Calculated properties

At the VASP (PBE) level, Au/Pd(100) (T = 300 K, F = 0.01 ML/s) shows a terrace diffusion barrier Ed of 0.601 eV, a total barrier for downward step crossing of 0.497 eV, a log10 island density (cm^-2) of 12.70, a fraction of the seed layer still exposed at 1 ML of 3.50 % and a fraction of atoms exchanged into the seed layer of 0.0 %.